DFT results

tetragonal NiCu$_{4}$ (I4/mmm), (101) slab, 7.4 Å film; HISS; theoretical band gap: 0.00 eV [lab value: bulk Cu0.8Ni0.2 (alloy): band gap 0 eV (metallic, no gap)]
MnCo3Ru2 (Amm2); DFT (LDA); DOS near E$_{F}$ (about ±0.4 eV): 1.266 states/eV per atom
rhombohedral Co$_{2}$Pd$_{2}$Ni$_{3}$ (R3m), (11-20) slab, 5.1 Å film; EAM (force field); surface energy σ: 1.87 J m-2
monoclinic SnH$_{2}$F$_{2}$ (P2$_{1}$), point defect In$_{Sn}$, 1 in 6; DD-RSH-CAM; theoretical E$_{LUMO}$ − E$_{HOMO}$: 3.397 eV; total magnetic moment per cell: 1 μ_B
orthorhombic Mg$_{2}$Y$_{2}$Cu (Ibam); PET-OMat-S (machine-learned potential); bulk modulus B: 43 GPa
T′-La2CuO4 (I4/mmm), Mg substituting for Cu, 1 in 5; MACE-MPA-0 (machine-learned potential); substitution energy E$_{sub}$: -3.22 eV
triclinic Pd$_{13}$Ni$_{2}$ (P-1), point defect V$_{Pd}^{×}$ (site 4 of 7), 30-atom cell, Ni-rich; optPBE-vdW (remark: doubtful: it includes the strain energy of another functional's geometry); defect formation enthalpy ΔH$_{f}$: 1.05 eV
triclinic Pb$_{7}$S$_{5}$Se$_{2}$ (P-1); DFT (r2SCAN) (remark: doubtful); effective mass of electrons: 0.17 mₑ
tetragonal germanium (Ge) (P4$_{3}$2$_{1}$2), point defect Mg$_{Ge}$ (site 1 of 2), 1 in 48; vdW-DF (remark: doubtful: it includes the strain energy of another functional's geometry); substitution energy E$_{sub}$: 0.75 eV
monoclinic BaSr$_{2}$Zn (C2/m), point defect Cd$_{Zn}$, 1 in 8; DFT (r2SCAN); unit-cell parameter a: 8.189 Å; lattice parameter b: 8.194 Å; cell parameter along the c axis: 11.39 Å; ⟨d$_{NN}$⟩ (dopant site, 8-fold coordination): 3.517 Å; change in cell volume per atom: 0.769 %
Zr$_{2}$PbC MAX phase, point defect V$_{C}^{×}$, 32-atom cell; HISS; DOS near E$_{F}$ (about ±0.4 eV): 0.409 states/eV per atom
LiTlZnSe2 (P3m1), As substituting for Se (next to 1 Li and 3 Zn), 1 in 12; r²SCAN+rVV10; unit-cell parameter a: 4.147 Å; cell parameter along the c axis: 7.753 Å; ⟨d$_{NN}$⟩ (dopant site, 4-fold coordination): 2.517 Å; change in cell volume per atom: -1.496 %
monoclinic calcium metavanadate (CaV$_{2}$O$_{6}$) (C2/c), (010) slab, 9.8 Å film; hybrid DFT (HSE06); average nearest-neighbor distance ⟨d$_{NN}$⟩: 1.724 Å; z$_{max}$ − z$_{min}$ of the slab's atomic positions: 9.778 Å; minimum atomic pair distance r$_{min}$: 1.566 Å
Ti3Rh4Au (R-3m); HISS; DOS near E$_{F}$ (about ±0.2 eV): 0.376 states/eV per atom
monoclinic Sc$_{6}$ZnSe$_{5}$ (C2/m); DFT-PBEsol; bulk modulus B: 85 GPa
monoclinic ordered In$_{0.25}$Al$_{0.75}$P$_{0.5}$As$_{0.5}$ (Cm), (010) slab, 4.0 Å film; DFT (LDA) (remark: doubtful: it includes the strain energy of another functional's geometry); surface energy σ: 0.76 J m-2
tetragonal SrAg$_{2}$Al$_{2}$ (I4/mmm), (100) slab, 8.7 Å film; DFT-PBEsol; electron work function: 3.59 eV
cubic CoCuAl (F-43m); DFT-PBEsol; DOS near E$_{F}$ (about ±0.4 eV): 1.128 states/eV per atom
tetragonal ordered Mg$_{0.2}$Cd$_{0.4}$Hg$_{0.4}$S (I-4m2); DFT-PBEsol; bulk modulus B: 60 GPa
SrGa6 (P4/mmm), neutral H interstitial, 28-atom cell; DFT (r2SCAN); DOS near E$_{F}$ (about ±0.4 eV): 0.283 states/eV per atom
triclinic TaWS$_{3}$Se (P1), point defect Bi$_{Se}$ (next to 2 Ta and 1 W), 1 in 4; rVV10; DOS near E$_{F}$ (about ±0.4 eV): 0.413 states/eV per atom
PbFCl-type BaFI; SevenNet-0 (machine-learned potential) (remark: doubtful: it relaxed to a cell whose proportions differ from the given one's by over 8%); enthalpy of formation: -2.98 eV per atom
V3RuRh4 (Amm2), neutral Ru vacancy, 32-atom cell, from the pure elements; PET-OMat-S (machine-learned potential); defect formation enthalpy ΔH$_{f}$: 1.98 eV
trigonal ordered InTe$_{0.5}$Se$_{0.5}$ (P3m1); GW (G₀W₀@r²SCAN); theoretical max. energy gap near E$_{F}$: 0.759 eV; theoretical E$_{LUMO}$ − E$_{HOMO}$: 0.759 eV
Zr5Te4 (I4/m), Mn substituting for Zr (12-fold site), 1 in 15; DFT-PBEsol; DOS near E$_{F}$ (about ±0.4 eV): 0.642 states/eV per atom; spin polarisation near the Fermi level: -2.98 %; total magnetic moment per cell: 2.574 μ_B; max. atomic spin moment m$_{s}$: 3.264 μ_B
Mg3BN3 (P4/mmm, No. 123), Zn on the B site, on 1 of 8 sublattice sites; DFT-PBEsol; theoretical max. energy gap near E$_{F}$: 0.629 eV; theoretical E$_{LUMO}$ − E$_{HOMO}$: 0.000 eV
Mo3Se4 (R-3), N substituting for Se (3-fold site), 1 in 16; DFT (r2SCAN); substitution energy E$_{sub}$: 1.26 eV
Pt$_{4}$Pd$_{5}$Zn$_{4}$, (110)-cut slab, about 14 Å thick (on the ordered crystal's own axes), with Au for the outermost Pt; hybrid DFT (HSE06); DOS near E$_{F}$ (about ±0.2 eV): 0.316 states/eV per atom
monoclinic NbCr$_{2}$Se$_{6}$ (C2/m), 2D form, 1 layer; r²SCAN+rVV10; magnetic moment per atom: 0.60 Bohr magnetons per atom
orthorhombic La$_{2}$RhCo$_{3}$As$_{4}$ (C222), point defect Ru$_{Co}$ (5-fold site), 1 in 9; PBEsol+DMFT; largest lasting magnetic moment of any d shell in the paramagnetic regime: 0.640 μ_B; maximum equal-time d-shell moment: 1.530 μ_B
rhombohedral ordered Ga$_{0.75}$Al$_{0.25}$P$_{0.75}$Sb$_{0.25}$ (R3m), point defect P$_{Ga}^{×}$ (next to 4 P), 32-atom cell, from the pure elements; SevenNet-l3i5 (machine-learned potential); defect formation enthalpy ΔH$_{f}$: 2.12 eV
trigonal ordered In$_{0.25}$Al$_{0.75}$As$_{0.75}$Sb$_{0.25}$ (P3m1), (11-20) slab, 4.2 Å film; DFT (LDA) (remark: doubtful: it includes the strain energy of another functional's geometry); surface energy σ: 0.62 J m-2